Simulation summary

MgCdSSe (P3m1), at 2 GPa | DFT-r2SCAN (remark: without LO-TO splitting) | highest Γ-point phonon frequency 345 1/cm
Pd2PtAg (P4/mmm) | DFT (LDA) (remark: without LO-TO splitting) | highest Γ-point phonon frequency 217 1/cm
Li1 Na1 Te1 (F$\bar{4}$3m, no. 216) | PBEsol on HSE06 bands + SOC | electron mobility averaged over all directions at 300 K 103.4 cm² V⁻¹ s⁻¹
ordered W$_{0.5}$Mo$_{0.5}$C (Amm2, no. 38) | DFT-PBEsol | formation enthalpy -0.2 eV/atom
Pb1 Ti5 (P2/m, no. 10) | DFT-r2SCAN | V/N 18 Å³ per atom
Ag1 Ga1 Sn1 Y1 (Pmmm, no. 47) | DFT-HSE06 (remark: doubtful: it includes the strain energy of another functional's geometry) | formation enthalpy -0.5 eV/atom
ordered Sn$_{1.5}$GeSi$_{0.5}$N$_4$ (R3m, no. 160) | PET-OMat-S (machine-learned potential) | frequency of the lowest Γ-point optical mode (negative values denote imaginary frequencies) 88.35 1/cm | directionally averaged lattice thermal conductivity κ$_L$ at 300 K 13.32 W/m·K | κ$_{lat}$ ⊥ c at 300 K 10.51 W/m·K | κ$_{ph}$ ∥ c at 300 K 18.95 W/m·K | orientation-averaged phonon thermal conductivity at 300 K for isotopically pure material 13.96 W/m·K
Ge4 Ni2 V1 Zr1 (P4mm, no. 99) | DFT-PBEsol | formation enthalpy -0.5 eV/atom
Ba1 Bi1 Li1 (P4/nmm, no. 129) | DFT-r2SCAN | V/N 33 Å³ per atom
Cs1 Hg1 Li1 Se2 (I$\bar{4}$m2, no. 119) | DFT-PBEsol | theoretical E$_g$ 0.9 eV
ordered Si$_{0.5}$Ge$_{0.125}$Sn$_{0.375}$ (R3m, no. 160), +2% (0001) biaxial strain, out-of-plane dimension fixed | DFT (LDA) | electronic density of states near the Fermi level (within about 0.2 eV) 0.158 states/eV per atom
Ag1 Cl3 Na2 (I4/mmm, no. 139) | DFT-r2SCAN | ε(0) 7
Sc2 Te1 (I4/mmm, no. 139), (001) biaxial strain, ε = -1.5% | DFT-r2SCAN (remark: without LO-TO splitting) | highest Γ-point phonon frequency 297 1/cm
WCo2Ni (P4/mmm) | r²SCAN+rVV10 | electronic density of states near the Fermi level (within about 0.2 eV) 0.489 states/eV per atom | avg. Fermi velocity v$_F$ 2.469 10⁵ m/s
ordered Cd$_{0.6}$Mg$_{0.4}$S$_{0.2}$Te$_{0.8}$ (R3m, no. 160) | DFT-HSE06 | theoretical E$_g$ 1.3 eV
Ge3 Hf1 Mg2 O10 (Cm, no. 8) | MACE-MPA-0 (machine-learned potential) | formation enthalpy -2.4 eV/atom
C1 Hf1 N3 Ti3 (P4/mmm, no. 123) | r²SCAN+SOC | V/N 10 Å³ per atom
Cs3Li3P2 (R-3m) | MACE-MPA-0 (machine-learned potential) | V/N 32 Å³ per atom
Ge1 Nb2 O8 Sr1 (C2/m, no. 12), (001) biaxial strain, ε = -2% | DFT-HSE06 | frequency of the lowest Γ-point optical mode (negative values denote imaginary frequencies) 57.48 1/cm
Ge1 O4 Ti1 (I$\bar{4}$m2, no. 119), (001) biaxial strain, ε = -1% | rigid-ion Morse (force field) | energy relative to the unstrained structure 2.337 meV atom⁻¹ | average of the two in-plane principal stresses (tension taken as positive) -3.480 GPa
Ir2 Ni1 Pt1 (I$\bar{4}$m2, no. 119), (001) biaxial strain, ε = -0.75% | TPSS | electronic density of states near the Fermi level (within about 0.2 eV) 1.156 states/eV per atom | avg. Fermi velocity v$_F$ 3.431 10⁵ m/s
ordered AlSnSe$_{1.5}$S$_{0.5}$ (Fmm2, no. 42) | DFT-PBEsol | V/N 25 Å³ per atom
AgZn2AlTe4 (I-42m) | HISS | frequency of the lowest Γ-point optical mode (negative values denote imaginary frequencies) 47.85 1/cm
MgSc2HfN4 (P2/m), +1% uniaxial strain along [100] | DFT-PBEsol | frequency of the lowest Γ-point optical mode (negative values denote imaginary frequencies) 125.9 1/cm